Q: What does DFT (r2SCAN) give for BaF2 (space group Fm-3m) (fluorite-type structure, in shear on (001) along [100], other stresses relaxed) (remark: past the first instability in r2SCAN; on a coarse k-mesh that may miss the band edges)?
A: The bandgap at the r2SCAN peak stress is 6.77 eV.

Task: estimate the DFT (r2SCAN) result for cleavage on the (311) plane of MgAl<sub>2</sub>O<sub>4</sub> (space group Fd-3m) (spinel, cleaved through an atomic plane whose atoms are split between the two fracture surfaces, O-terminated on both) (remark: this cut was chosen for its relaxed work, and a flat one may break fewer bonds; on a k-mesh that may miss the band edges).
Answer: calculated band gap at a rigid opening of 0.15 Å 5.98 eV, calculated band gap at a rigid opening of 0.3 Å 5.54 eV, calculated band gap at a rigid opening of 0.45 Å 5.05 eV, calculated band gap at a rigid opening of 0.51 Å 4.85 eV, calculated band gap at a rigid opening of 0.6 Å 4.55 eV and calculated band gap at a rigid opening of 0.8 Å 3.92 eV

Q: What does HSE06 on r2SCAN geometries give for InAs (space group F-43m) (fully relaxed (111)[-1-12] shear deformation) (remark: on a coarse k-mesh that may miss the band edges)?
A: The bandgap at the r2SCAN peak stress is 0.00 eV.

Task: estimate the r2SCAN+rVV10 result for cleavage on the (10-10) plane of SnS<sub>2</sub> (space group P-3m1) (1T polytype, split across a 1.06 Å interplanar gap, sulfur exposed on both sides) (remark: on a k-mesh that may miss the band edges).
Answer: calculated band gap at large rigid separation 1.13 eV

Q: What does DFT (r2SCAN) give for an ordered alloy with B on 1 of 4 Al sites in AlN (space group P6<sub>3</sub>mc) (wurtzite-type Al<sub>3</sub>BN<sub>4</sub>, charge-neutral Cm cell, B ordered in full (0001) layers, (10-10)[-12-10] shear with the remaining stresses relaxed to zero) (remark: the cell distorts with no load, and only one orientation of that was followed; B has broken a bond, so the cell is no longer wurtzite; on a k-mesh that may miss the band edges)?
A: The calculated E<sub>g</sub> at a shear strain of 17.5% (highest filled to lowest empty state, 0 if the solute contributes carriers) is 2.25 eV, the calculated E<sub>g</sub> at a shear strain of 21% (highest filled to lowest empty state, 0 if the solute contributes carriers) is 1.93 eV, the calculated E<sub>g</sub> at a shear strain of 22.8% (highest filled to lowest empty state, 0 if the solute contributes carriers) is 1.79 eV and the calculated E<sub>g</sub> at a shear strain of 24.5% (highest filled to lowest empty state, 0 if the solute contributes carriers) is 1.64 eV.

Task: estimate the DFT (r2SCAN) result for CdTe (space group F-43m) (under equibiaxial tensile strain in the (110) plane, relaxed along the normal) (remark: past the first instability in r2SCAN; on a coarse k-mesh that may miss the band edges).
Answer: bandgap at the r2SCAN peak stress 0.02 eV

Task: estimate the HSE06 on r2SCAN geometries result for Si2N2O (space group Cmc21) (sinoite structure, axes c < b < a, in tension along [010], other stresses relaxed) (remark: on a coarse k-mesh that may miss the band edges).
Answer: bandgap at the r2SCAN peak stress 2.45 eV

Task: estimate the DFT (r2SCAN) result for ZnTe (space group F-43m) (under [100] uniaxial tensile stress) (remark: on a k-mesh that may miss the band edges; past the first instability in r2SCAN).
Answer: calculated E<sub>g</sub> at 30% strain in tension 0.00 eV, calculated E<sub>g</sub> at 32.5% strain in tension 0.00 eV, calculated E<sub>g</sub> at 35% strain in tension 0.00 eV, calculated E<sub>g</sub> at 37.5% strain in tension 0.00 eV, calculated E<sub>g</sub> at 40% strain in tension 0.00 eV and calculated E<sub>g</sub> at 42.5% strain in tension 0.00 eV

Q: What does DFT (r2SCAN) give for BN (space group P6<sub>3</sub>mc) (wurtzite-type, sheared along [2-1-10] on (0001) with the remaining stresses relaxed to zero) (remark: on a k-mesh that may miss the band edges)?
A: The calculated bandgap under a shear strain of 0% is 5.72 eV, the calculated bandgap under a shear strain of 1.4% is 5.71 eV, the calculated bandgap under a shear strain of 3.5% is 5.66 eV, the calculated bandgap under a shear strain of 7% is 5.54 eV, the calculated bandgap under a shear strain of 10.5% is 5.43 eV and the calculated bandgap under a shear strain of 14% is 5.36 eV.

Task: estimate the DFT (r2SCAN) result for cleavage on the (111) plane of BeSe (space group F-43m) (cut between atomic planes 2.24 Å apart, with Be outermost on one side and Se on the other) (remark: on a k-mesh that may miss the band edges).
Answer: calculated band gap at a rigid opening of 0.15 Å 3.08 eV, calculated band gap at a rigid opening of 0.3 Å 2.90 eV, calculated band gap at a rigid opening of 0.45 Å 2.64 eV, calculated band gap at a rigid opening of 0.6 Å 2.34 eV, calculated band gap at a rigid opening of 0.65 Å 2.23 eV and calculated band gap at a rigid opening of 0.8 Å 1.90 eV

Q: What does HSE06 on r2SCAN geometries give for CdSe (space group P6<sub>3</sub>mc) (wurtzite-type, sheared along [-12-10] on (10-10) with the remaining stresses relaxed to zero) (remark: on a coarse k-mesh that may miss the band edges)?
A: The bandgap at the r2SCAN peak stress is 1.25 eV.

Q: What does HSE06 on r2SCAN geometries give for an ordered alloy with Si on 1 of 8 As sites in GaAs (space group F-43m) (electrically neutral F-43m cell of Ga<sub>8</sub>As<sub>7</sub>Si, shear loading along [11-2] on (111), fully relaxed apart from the imposed shear) (remark: on a coarse k-mesh that may miss the band edges)?
A: The band gap at the r2SCAN peak stress (highest occupied to lowest unoccupied level, zero if the solute adds carriers) is 0.00 eV.